Formula & Space group & Method & Result \\
\hline
SrCaCuN & Cmcm & PET-OMat-S (machine-learned potential) & shear modulus (Hill average) 26.19 GPa; Young's modulus (Hill average) 65.42 GPa; Poisson's ratio (Hill average) 0.249; longitudinal speed of sound in a polycrystal 4.468 km/s; transverse speed of sound in a polycrystal 2.583 km/s; elastic Debye temperature 306.0 K \\
HfNbCSn & P-3m1 & MACE-MPA-0 (machine-learned potential) & shear modulus (Hill average) 92.43 GPa; Young's modulus (Hill average) 235.1 GPa; elastic constant C11 301.5 GPa; elastic constant C12 124.7 GPa; elastic constant C13 104.0 GPa; elastic constant C33 278.2 GPa \\
AgZnPS2O2 & C2 & SevenNet-l3i5 (machine-learned potential) & shear modulus (Hill average) 13.78 GPa; Young's modulus (Hill average) 36.10 GPa; highest zone-centre vibration of the computed cell 972.3 cm⁻¹; energy of mixing from AgZnPO4 and AgZnPS4 in the I-4 structure 8.243 meV/atom; Poisson's ratio (Hill average) 0.310; longitudinal speed of sound in a polycrystal 3.607 km/s \\
chromium palladium oxide CrPd2O6 & C2/m & rVV10 & shear modulus (Hill average) 37.98 GPa; Young's modulus (Hill average) 97.79 GPa; largest spin moment on one atom 1.790 μB; Poisson's ratio (Hill average) 0.287 \\